Computed values

Task: estimate the r²SCAN result for Sb migration by the interstitial mechanism in cubic BAs (F-43m) (path: the lowest for long-range travel, charge +1) (remark: not checked against measurements).
Answer: migration barrier at a hydrostatic volume change of -1.5% 3.206 eV, migration barrier at a hydrostatic volume change of +1.5% 3.281 eV, migration barrier at -2% biaxial strain in the (001) plane in the most favourable orientation 3.416 eV, migration barrier at -1% strain under uniaxial stress along [110] in the most favourable orientation 3.240 eV and migration barrier at +1% strain under uniaxial stress along [110] in the most favourable orientation 3.198 eV